DFT results

Crystal	Symmetry	Case	Theory	Remark	Result
tetragonal LaBiTe	P4/nmm	iodine dopant on a tellurium site, on 1 of 8 sublattice sites	MS2	doubtful: it includes the strain energy of another functional's geometry	substitution energy -0.45 eV
tetragonal Ba2GeBi5	I4mm	neutral antisite germanium on the bismuth sublattice (5-fold site), periodic cell with 32 atoms	HSE12s	doubtful: the cells may differ in a second way, such as a distortion that only some of them made, so their differences needn't come from the stated change	density of states within about 0.4 eV of the Fermi level 0.420 states/eV per atom
MgHfZn	P4/nmm	(100) surface, 9.6 Å film	optB88-vdW	-	work function 3.74 eV
orthorhombic Pb3CdSeTe3	Amm2	-	HISS	-	electron effective mass 0.20 electron masses
(010) orthorhombic copper germanium sulfide surface	Fdd2	film 11.2 angstroms in thickness	DFT (PBEsol)	-	ionization energy 5.09 eV
tetragonal Mg5Cu4Zn	P4/mmm	-	MACE-MPA-0 (machine-learned potential)	-	lowest optical phonon at the zone centre (negative if imaginary) 66.07 cm⁻¹
(11-20) rhombohedral In2CoNiSb2 surface	R3m	film 6.5 angstroms in thickness	DFT (r2SCAN)	-	mean distance to the nearest neighbour 2.606 Å; distance between the film's outermost nuclei 4.562 Å; shortest distance between two atoms 2.530 Å
orthorhombic Ba3InSe4Br	Fmmm	chlorine dopant on a bromine site, on 1 of 4 sublattice sites	r2SCAN+D3(BJ)-ATM	-	theoretical widest gap near the Fermi level 2.736 eV; theoretical gap between filled and empty levels 2.736 eV